intergranular titanium diffusion along the Σ3(111)[1-10] symmetrical tilt boundary in fcc aluminum by PBEsol (remark: the same calculation in r2SCAN missed its lab check) -> segregation energy from its most stable site in bulk Al (negative if bound) -0.02 eV